DFT results

corundum-type Ga2O3, point defect Si(Ga), 1 of 16 replaced / r2SCAN+D3(BJ) (remark: doubtful: it includes the strain energy of another functional's geometry) / ΔE_sub: 0.45 eV
AlCa2GeAs (space group P21/m, no. 11), (010) surface, slab thickness = 8.5 Å / EV93 / calculated electronic band gap: 0.50 eV
HfTeSe4 (space group P2/m, no. 10), atomically thin sheet, 4L / LAK / calculated electronic band gap: 1.09 eV
Sn2NbS3Se3 (space group P3m1, no. 156) / vdW-DF2 / DOS near EF (about ±0.4 eV): 0.341 states/eV per atom